beta-gallium sesquioxide, Sb_Ga defect, charge +1, spin 1/2, on the Ga site with 6 O at a mean 2.00 Å, about Cs symmetry, nucleus: Sb with 6 O at 2.05 to 2.17 Å, part of the defect and with the most spin / HSE06 (remark: this charge is never the stable one; the isotropic part lacks core polarization) / isotropic HFCC a_iso of antimony-121 16963 MHz / axial component (A∥ − A_iso)/2 of the antimony-121 hyperfine tensor 8.37 MHz
2H-aluminium nitride, Sb_N defect, charge +2, spin 1, about Cs symmetry, nucleus: Sb with 4 Al at 2.44 to 2.56 Å, part of the defect and with the most spin / r2SCAN on HSE06 geometries (remark: the isotropic part lacks core polarization; in a test radical the isotropic part was over 25% off the all-electron value) / isotropic HFCC a_iso of antimony-121 -91.6 MHz / axial component (A∥ − A_iso)/2 of the antimony-121 hyperfine tensor -226 MHz